At the r2SCAN+rVV10//rev-vdW-DF2 level, the splitting of surface-bound CH3CH2CH2CH into surface-bound CH3CH2CH2C and one hydrogen adatom on the molybdenum/silicon-terminated (110) face of tetragonal MoSi2 (remark: the same calculation in rev-vdW-DF2 missed its lab check) shows a forward barrier E_a,fwd, referenced to the adsorbed reactant of 0.29 eV.
According to DD-PBE0 on HSE06 geometries, the Cr_Si defect in sinoite (Si2N2O) (charge -2, spin 2, about C1 symmetry, nucleus: Si with 1 O at 1.58 Å and 3 N at 1.74 to 1.75 Å, 2.98 Å from the atom with the most spin) has a local spin population from Voronoi analysis of 0.012 electrons.
According to BEEF-vdW on rev-vdW-DF2 geometries, an ordered monolayer of the phosphonic acid C6H2F5O3P (R-PO(OH)2 → RPO3H* + H*, R = pentafluorophenyl, H* on a surface anion) on clean (001) surface of monoclinic HfO2 (3.79 molecules per nm², 2 per cell) (remark: not checked against measurements; the surface may rebuild to a lower form; protons moved, so the layer isn't quite the equation's product; includes a rearrangement of the surface) has a reaction energy per molecule relative to the uncoated surface and gas-phase molecules (negative = favorable) of -2.54 eV.
According to HSE06 + one-dimensional multiphonon theory, N on B's site in h-BN in P63/mmc (net spin 0 μB at charge +2 and 1 μB at charge +1) (remark: the repulsion is overstated; such values missed their lab check badly, and real capture can be far faster) has a σ_p(T = 300 K) for direct multiphonon capture of a hole at a defect of charge +1 of 7.1e-22 cm², a σ_p(T = 150 K) for direct multiphonon capture of a hole at a defect of charge +1 of 1.1e-23 cm², a σ_p(T = 450 K) for direct multiphonon capture of a hole at a defect of charge +1 of 4.9e-21 cm², a hole trapping coefficient at room temperature via direct multiphonon emission, trap charge state +1 prior to capture of 5.3e-15 cm³/s and an activation energy of the hole capture cross section near 300 K for charge state +1 of 0.13 eV.
According to transition-state theory on RPBE//r2SCAN+rVV10, the reaction Si3H8(g) → SiH(SiH3)2* + H* (dissociative adsorption) at two neighbouring top atoms (bare Si and bare Si) on otherwise H-covered Si(111) (1.15 nm² cell) (remark: r2SCAN+rVV10 missed its lab check on barriers; a lower path may exist) has a lg(r/s⁻¹) per free surface site, gas → TS, 1 Torr, 400 °C of -1.4, a lg(r/s⁻¹) per free surface site, gas → TS, 1 Torr, 600 °C of -0.8, a lg(r/s⁻¹) per free surface site, gas → TS, 1 Torr, 800 °C of -0.3 and a lg(r/s⁻¹) per free surface site, gas → TS, 1 Torr, 1000 °C of 0.0.
According to r2SCAN+rVV10, the band of the symmetric C-H stretch of CH3 bonded to C (one mode per cell) at the reacting site after the step O-H* + Si(nPr)Cl3 → O-Si(nPr)Cl2* + HCl on hydroxylated α-Al2O3(0001), with 15.3 bridging OH per nm² (1.4 nm² cell) (remark: not checked against measurements; the product may have lower forms) has an IR intensity per cell with the field normal to the surface of 1.7 km/mol.
At the PBEsol ΔSCF on r2SCAN+rVV10 geometries level, a C atom (bonded to H and 2 C, and to 2 Ru of the surface) of intact adsorbed ZrCp(NMe2)3 on clean Ru(0001) (coverage 0.99 per nm²) (remark: not checked against measurements; partly dissociated, with a bond stretched by over 18%) shows a core-level C 1s binding-energy shift (relative to C bonded to H, 2 C and Zr in gaseous ZrCp(NMe2)3, after adding the adsorbate-free surface's work function) of -0.22 eV.
According to r2SCAN-D4//ωB97X-D3(BJ), Ir(hfac)(CO)2(g) + HCl(g) → IrCl(CO)2(g) + Hhfac(g) (Hhfac: hexafluoroacetylacetone (enol), hfac: hexafluoroacetylacetonate) (remark: the same calculation in ωB97M-V missed its lab check on transition metals' reaction enthalpies) has an enthalpy change from reactants to products at 298 K of 85.1 kJ/mol.
According to r2SCAN-D4//rev-vdW-DF2, solid Cr(C8H10O2)(CO)3 (C8H10O2 has SMILES COc1cccc(OC)c1) (molecular crystal, space group Pnma, 8 formula units per primitive cell) (remark: the same calculation in rev-vdW-DF2 missed its lab check on differences between like compounds; the volume may be wrong, to judge by measurements) has a magnitude of the static lattice energy (vibrations neglected) of 120.1 kJ/mol, a Δ_subH at 298 K of 114.3 kJ/mol and a ΔE_disp (D4 part of the static sublimation energy) of 59.7 kJ/mol.
According to HSE06 (relaxed in HSE06), O at an interstitial site in amorphous In-Ga-Zn oxide (In:Ga:Zn = 2:1:1 at. ratio) (remark: a learned potential made the glass; not checked against measurements; it may sooner change its charge at most sites; a lower hop is often missed) has a standard deviation over sites of the lowest single-hop barrier (charge -2, the spare oxide ion moves on) of 0.30 eV and a standard deviation over sites of the lowest single-hop barrier (charge 0, the O-O bond passes to another pair of O) of 0.25 eV.
According to ωB97X-D3(BJ), gaseous Si(CH3)3(SCH3) has a permanent dipole moment of 1.82 D.
According to RPBE ΔSCF on r2SCAN+rVV10 geometries, a surface Mo atom (bonded to 10 Mo, and to 2 C and Co of the adsorbate; 0.2 Å above the adsorbate-free surface's top heavy atom; one of 3 alike) beside intact adsorbed CoCp2 on clean Mo(110) (coverage 0.89 per nm²) (remark: its lab check passed, but had no case like this; partly dissociated, with a bond stretched by over 18%) has a Mo 3d5/2 core-level binding energy relative to E_F (calibrated against one experimental peak) of 227.78 eV and a Mo 3d5/2 core-level shift with respect to the substrate line of -0.11 eV.
According to DFT (r2SCAN), zirconium at the coincidence-site-lattice interface between copper (111) and tantalum-terminated rock-salt TaN(111) (substituting on the most compressed Cu site, one solute atom per 0.72 nm², matched at 13:9 surface cells, rotated by 13.9°, TaN strained by -2.3% and -2.3%) (remark: not checked against measurements; an idealized interface, with no sites tried inside the TaN; the partner has distorted) has a segregation energy relative to a substitutional site in bulk Cu (negative = favorable segregation) of 0.14 eV.
According to RPBE//rev-vdW-DF2, the reaction AlH3(N(CH3)3)* → AlH2(N(CH3)3)* + H* on Al/Sc-terminated Al3Sc(111) precovered with 5.2 I per nm² (1.16 nm² cell) (remark: the layer rearranges into a higher form than its reference, and a lower one may exist; the reactant is unbound in this method, so this means little) has a forward barrier E_a,fwd, referenced to the adsorbed reactant of 0.11 eV.
According to optB88-vdW//rev-vdW-DF2, HCOO on Rh(111) in the presence of preadsorbed EtCp (1.9 ligands/nm²) (1.57 nm² cell) (remark: the same calculation in rev-vdW-DF2 missed its lab check on clean surfaces) has a ΔE_form with H2O, CH4 and H2 gases as the energy reference of 0.89 eV.
According to DFT (LDA), polar orthorhombic ZrO2 (space group 29) with cation-site Gd at 12.5% and compensating O vacancies on 3.12% of the O sublattice ((001) film at +2% biaxial strain, one quasi-random Zr28Gd4O62 cell, single domain, axis 1 the long one and 3 along the polarization as counted from fluorite) (remark: not checked against measurements; a more distorted form of the stress-free polar phase is lower) has a d33,f (clamped film, out-of-plane) of -5.56 pm/V.